Relaxed structures from a DFT study of Be on Ga's site next to a vacancy of O in Ga2O3 (C2/m); at a 6-fold site of Ga and a 3-fold site of O

They can include metastable forms, forms that only their symmetry keeps from distorting, and reference structures, such as a clean host or a free molecule. Many lattices were held, and may come from another functional. Learned potentials proposed many of the starting structures, and made any amorphous part.

A supercell with the defect (1 Be, 31 Ga and 47 O atoms, charge -1), relaxed in r2SCAN:
79
Lattice="-7.5171 -1.5199 5.6388 -6.1283 7.5996 -0.0022 -4.7395 -7.5996 -5.6432" pbc="T T T"
O -8.838 -3.039 -5.288
Ga -6.976 -6.059 -4.605
Ga -6.957 -3.024 -4.578
O -5.043 -6.065 -4.291
O -11.179 -1.501 -4.291
Ga -4.046 -4.543 -3.981
Ga -10.182 -3.027 -3.994
Ga -10.176 0.016 -3.988
O -7.277 -7.587 -3.457
O -7.26 -4.524 -3.413
O -7.321 -1.509 -3.444
O -9.701 -6.084 -2.217
O -9.724 -3.03 -2.213
O -3.568 -1.381 -2.205
O -9.726 0.035 -2.208
O -9.748 3.123 -2.199
Ga -12.936 -3.028 -1.669
Ga -6.761 -1.215 -1.655
Ga -12.935 0.054 -1.678
Ga -6.767 1.22 -1.658
Ga -6.814 4.419 -1.669
Ga -6.795 -4.426 -1.645
Be -3.245 -0.002 -1.518
O -11.959 -4.564 -1.371
O -5.85 -2.857 -1.381
O -11.961 -1.489 -1.374
O -11.969 1.595 -1.371
O -5.847 2.864 -1.405
Ga -10.034 -7.607 -1.064
Ga -10.046 -4.56 -1.057
Ga -3.946 -2.925 -1.027
Ga -10.039 -1.503 -1.049
Ga -10.048 1.574 -1.047
O -2.031 -0.012 -0.469
O -8.159 -4.541 -0.36
O -14.293 -3.042 -0.38
O -14.291 0.006 -0.384
O -8.183 1.529 -0.356
O -8.154 4.545 -0.379
O -8.177 -1.518 -0.348
O -10.224 -6.073 0.347
O -16.371 -1.523 0.327
O -10.227 -3.036 0.357
O -4.061 -1.616 0.412
O -10.24 -0.002 0.362
O -4.062 1.623 0.424
O -10.234 3.041 0.36
Ga -8.329 -3.04 1.033
Ga -14.498 -1.52 1.035
Ga -8.339 -0.003 1.026
Ga -8.337 3.034 1.023
Ga -8.363 6.083 1.016
Ga -14.471 1.507 1.055
O -6.398 -0.005 1.286
O -12.55 -4.536 1.368
O -6.43 -3.064 1.391
O -12.588 -1.519 1.373
O -12.558 1.502 1.384
O -6.434 3.047 1.373
Ga -5.414 -1.537 1.632
Ga -5.419 1.527 1.641
Ga -11.563 -3.021 1.661
Ga -11.568 -0.016 1.668
Ga -11.552 3.02 1.672
O -8.697 -4.573 2.204
O -8.661 -1.528 2.222
O -14.847 -0.003 2.189
O -8.686 1.504 2.205
O -8.662 4.548 2.207
O -11.08 -0.139 3.441
O -11.091 2.948 3.447
O -11.117 6.051 3.425
Ga -8.095 -1.579 3.976
Ga -8.217 1.511 3.976
O -7.194 -0.005 4.247
O -13.328 4.449 4.254
Ga -11.464 1.405 4.622
Ga -11.426 4.5 4.58
O -9.542 1.516 5.28

A supercell with the defect (1 Be, 31 Ga and 47 O atoms, charge -1), relaxed in HSE06:
79
Lattice="-7.5171 -1.5199 5.6388 -6.1283 7.5996 -0.0022 -4.7395 -7.5996 -5.6432" pbc="T T T"
O -8.837 -3.034 -5.276
Ga -6.975 -6.051 -4.598
Ga -6.957 -3.022 -4.576
O -5.039 -6.063 -4.292
O -11.174 -1.5 -4.295
Ga -4.052 -4.541 -3.981
Ga -10.189 -3.027 -3.994
Ga -10.183 0.016 -3.988
O -7.255 -7.584 -3.458
O -7.236 -4.517 -3.409
O -7.302 -1.508 -3.448
O -9.728 -6.084 -2.218
O -9.749 -3.028 -2.213
O -3.576 -1.381 -2.211
O -9.749 0.037 -2.208
O -9.773 3.124 -2.198
Ga -12.932 -3.029 -1.665
Ga -6.768 -1.221 -1.656
Ga -12.932 0.055 -1.678
Ga -6.772 1.228 -1.659
Ga -6.809 4.423 -1.666
Ga -6.788 -4.425 -1.641
Be -3.241 -0.004 -1.53
O -11.965 -4.564 -1.364
O -5.853 -2.856 -1.376
O -11.969 -1.488 -1.371
O -11.976 1.595 -1.366
O -5.852 2.866 -1.4
Ga -10.038 -7.609 -1.066
Ga -10.051 -4.559 -1.057
Ga -3.947 -2.921 -1.026
Ga -10.045 -1.501 -1.048
Ga -10.053 1.576 -1.044
O -2.034 -0.015 -0.483
O -8.162 -4.537 -0.37
O -14.298 -3.041 -0.39
O -8.185 -1.517 -0.352
O -14.296 0.008 -0.397
O -8.19 1.529 -0.359
O -8.155 4.54 -0.388
O -16.369 -1.52 0.339
O -10.223 -6.07 0.358
O -10.228 -3.038 0.368
O -4.055 -1.635 0.43
O -10.24 -0.006 0.372
O -4.057 1.641 0.441
O -10.233 3.033 0.375
Ga -8.327 -3.041 1.035
Ga -14.498 -1.52 1.037
Ga -8.336 -0.004 1.028
Ga -8.334 3.032 1.027
Ga -8.361 6.081 1.021
Ga -14.47 1.506 1.056
O -6.388 -0.007 1.279
O -12.547 -4.535 1.367
O -6.426 -3.068 1.387
O -12.584 -1.521 1.366
O -12.554 1.498 1.38
O -6.429 3.047 1.368
Ga -5.419 -1.542 1.631
Ga -5.425 1.528 1.639
Ga -11.57 -3.021 1.658
Ga -11.575 -0.019 1.665
Ga -11.559 3.016 1.672
O -8.672 -4.576 2.206
O -8.638 -1.529 2.222
O -14.826 -0.003 2.185
O -8.658 1.501 2.209
O -8.636 4.546 2.211
O -11.092 -0.142 3.435
O -11.115 2.945 3.447
O -11.142 6.048 3.424
Ga -8.092 -1.579 3.977
Ga -8.209 1.51 3.981
O -7.199 -0.008 4.256
O -13.334 4.453 4.258
Ga -11.467 1.4 4.621
Ga -11.431 4.497 4.58
O -9.543 1.515 5.272

A supercell with the defect (1 Be, 31 Ga and 47 O atoms, charge -1), relaxed in PBEsol:
79
Lattice="-7.5171 -1.5199 5.6388 -6.1283 7.5996 -0.0022 -4.7395 -7.5996 -5.6432" pbc="T T T"
O -8.838 -3.041 -5.289
Ga -6.973 -6.059 -4.602
Ga -6.955 -3.023 -4.576
O -5.04 -6.065 -4.291
O -11.176 -1.502 -4.288
Ga -4.046 -4.543 -3.98
Ga -10.182 -3.028 -3.991
Ga -10.176 0.015 -3.987
O -7.282 -7.586 -3.456
O -7.265 -4.524 -3.414
O -7.325 -1.508 -3.445
O -9.696 -6.083 -2.22
O -9.718 -3.03 -2.212
O -3.568 -1.383 -2.203
O -9.719 0.034 -2.208
O -9.742 3.121 -2.199
Ga -12.935 -3.028 -1.671
Ga -6.76 -1.216 -1.658
Ga -12.933 0.054 -1.68
Ga -6.765 1.223 -1.661
Ga -6.813 4.422 -1.67
Ga -6.792 -4.427 -1.647
Be -3.27 -0.003 -1.489
O -11.961 -4.564 -1.371
O -5.852 -2.857 -1.382
O -11.963 -1.49 -1.373
O -11.969 1.595 -1.371
O -5.85 2.866 -1.405
Ga -10.035 -7.607 -1.069
Ga -10.047 -4.56 -1.059
Ga -3.947 -2.926 -1.03
Ga -10.04 -1.503 -1.05
Ga -10.048 1.573 -1.049
O -2.028 -0.011 -0.461
O -8.157 -4.541 -0.36
O -14.293 -3.042 -0.38
O -14.29 0.007 -0.385
O -8.18 1.527 -0.354
O -8.153 4.544 -0.379
O -8.175 -1.517 -0.347
O -10.223 -6.073 0.345
O -16.371 -1.524 0.324
O -10.227 -3.037 0.358
O -4.059 -1.603 0.402
O -10.24 -0.002 0.361
O -4.06 1.611 0.415
O -10.233 3.043 0.359
Ga -8.326 -3.04 1.037
Ga -14.497 -1.521 1.036
Ga -8.336 -0.003 1.029
Ga -8.334 3.034 1.026
Ga -8.36 6.084 1.019
Ga -14.468 1.506 1.056
O -6.392 -0.005 1.276
O -12.548 -4.536 1.369
O -6.424 -3.063 1.389
O -12.586 -1.52 1.375
O -12.554 1.501 1.384
O -6.43 3.046 1.373
Ga -5.41 -1.537 1.629
Ga -5.416 1.527 1.638
Ga -11.563 -3.021 1.664
Ga -11.567 -0.018 1.671
Ga -11.552 3.019 1.672
O -8.699 -4.575 2.203
O -8.665 -1.528 2.221
O -14.85 -0.004 2.188
O -8.691 1.504 2.205
O -8.668 4.549 2.206
O -11.085 -0.138 3.443
O -11.086 2.949 3.446
O -11.112 6.051 3.421
Ga -8.1 -1.578 3.975
Ga -8.215 1.512 3.976
O -7.196 -0.006 4.243
O -13.331 4.452 4.253
Ga -11.466 1.407 4.619
Ga -11.428 4.502 4.576
O -9.542 1.516 5.28

A supercell with the defect (1 Be, 31 Ga and 47 O atoms, charge -1), relaxed in RPBE:
79
Lattice="-7.5171 -1.5199 5.6388 -6.1283 7.5996 -0.0022 -4.7395 -7.5996 -5.6432" pbc="T T T"
O -8.847 -3.049 -5.301
Ga -6.987 -6.068 -4.604
Ga -6.964 -3.022 -4.564
O -5.05 -6.068 -4.287
O -11.187 -1.504 -4.28
Ga -4.04 -4.547 -3.983
Ga -10.177 -3.028 -3.991
Ga -10.172 0.012 -3.99
O -7.328 -7.588 -3.446
O -7.322 -4.532 -3.412
O -7.363 -1.51 -3.425
O -9.643 -6.082 -2.23
O -9.667 -3.033 -2.222
O -3.555 -1.372 -2.199
O -9.672 0.033 -2.221
O -9.688 3.123 -2.212
Ga -6.803 -4.429 -1.653
Ga -12.943 -3.025 -1.675
Ga -6.727 -1.206 -1.65
Ga -12.932 0.055 -1.679
Ga -6.732 1.212 -1.653
Ga -6.822 4.421 -1.674
Be -3.282 -0.001 -1.463
O -11.955 -4.563 -1.389
O -5.843 -2.865 -1.393
O -11.95 -1.491 -1.389
O -11.956 1.598 -1.388
O -5.84 2.873 -1.412
Ga -10.02 -7.606 -1.08
Ga -10.037 -4.561 -1.068
Ga -10.021 -1.504 -1.064
Ga -10.028 1.573 -1.066
Ga -3.939 -2.928 -1.04
O -2.025 -0.006 -0.453
O -14.283 -3.043 -0.365
O -14.276 0.006 -0.369
O -8.16 1.531 -0.352
O -8.146 4.553 -0.368
O -8.146 -4.546 -0.347
O -8.154 -1.518 -0.345
O -10.231 -6.078 0.33
O -10.235 -3.036 0.344
O -16.38 -1.527 0.31
O -10.246 0.002 0.344
O -10.24 3.053 0.339
O -4.076 -1.557 0.365
O -4.077 1.567 0.377
Ga -8.331 -3.037 1.04
Ga -8.344 -0.002 1.031
Ga -8.343 3.034 1.031
Ga -8.376 6.089 1.021
Ga -14.508 -1.52 1.052
Ga -14.475 1.505 1.068
O -6.403 -0.002 1.287
O -12.553 -4.538 1.379
O -6.427 -3.059 1.404
O -12.593 -1.519 1.388
O -12.556 1.504 1.395
O -6.439 3.044 1.39
Ga -5.4 -1.53 1.626
Ga -5.406 1.525 1.636
Ga -11.555 -3.02 1.667
Ga -11.557 -0.018 1.673
Ga -11.54 3.022 1.672
O -8.75 -4.568 2.209
O -8.712 -1.526 2.225
O -14.888 -0.001 2.208
O -8.749 1.504 2.208
O -8.727 4.551 2.209
O -11.069 -0.145 3.446
O -11.033 2.951 3.438
O -11.056 6.053 3.411
Ga -8.106 -1.578 3.97
Ga -8.223 1.512 3.969
O -7.186 -0.005 4.22
O -13.324 4.451 4.24
Ga -11.456 1.41 4.611
Ga -11.415 4.504 4.564
O -9.535 1.514 5.29
